Computed values

| crystal | space group | method | remark | result |
|---|---|---|---|---|
| Fm-3m ScSe(100) on F-43m InSb(110) | - | r2SCAN+rVV10 with HSE06 band edges | this method failed a lab check: a barrier's change between two metals on one substrate | n-type Schottky barrier 0.145 eV; p-type Schottky barrier -0.0566 eV |
| CuScSe2 | C2/m | r²SCAN | - | net spin moment 0.0 μB per atom |
| Pt3Fe on amorphous SiO2 | - | r2SCAN with HSE06 band edges | a learned potential made the glass; doubtful | p-type Schottky barrier 4.12 eV |
| film of CoPt (100) on PbTe (110), fit 2 | - | r2SCAN+rVV10 | - | minimum interfacial distance 2.65 Å; interfacial dipole shift 0.538 eV |
| film of MoP (0001) on TiO$_2$ (112) [I4$_1$/amd] | - | r2SCAN+rVV10 | - | minimum interfacial distance 1.96 Å; interfacial dipole shift -1.19 eV |
| Fm-3m Au(111) on Pmn21 Ag3PS4(010) | - | r2SCAN+rVV10 | - | minimum interfacial distance 2.57 Å; interfacial dipole shift 0.0120 eV |
| Hf$_2$S (0001)/GeSe (100) | - | r2SCAN+rVV10 with HSE06 band edges | this method failed a lab check: a barrier's change between two metals on one substrate | n-type Schottky barrier 0.0433 eV; p-type Schottky barrier 1.29 eV |
| LaAl$_x$Sc$_{1-x}$O$_3$ (x = 0.25)/Ba$_{0.5}$Ca$_{0.5}$Zr$_{0.25}$Hf$_{0.75}$O$_3$ heterojunction, pseudomorphic on SrZr$_{0.75}$Sn$_{0.25}$O$_3$(001) | - | a dielectric-dependent hybrid + spin-orbit coupling | - | VBO (LaAl$_{0.25}$Sc$_{0.75}$O$_3$ relative to Ba$_{0.5}$Ca$_{0.5}$Zr$_{0.25}$Hf$_{0.75}$O$_3$) 0.565 eV; calculated band gap E$_g$ of LaAl$_{0.25}$Sc$_{0.75}$O$_3$ 6.18 eV; calculated band gap E$_g$ of Ba$_{0.5}$Ca$_{0.5}$Zr$_{0.25}$Hf$_{0.75}$O$_3$ 5.91 eV |